(101)-oriented alpha-cristobalite SiO2 with 4.9 Q3 Si-OH surface sites per nm², band of the umbrella of CH3 bonded to N (4 modes per cell) at the reacting site after the step O-Mo(NMe2)3* → O-MoH(NMe2)2* + MeN=CH2 (earlier: Mo(NMe2)4 binds at O-H and loses NMe2 as HNMe2), 1.6 nm² cell by rev-vdW-DF2 (remark: such values missed their lab check in r2SCAN+rVV10; the product may have lower forms) → intensity-weighted band center in the harmonic approximation 1389 1/cm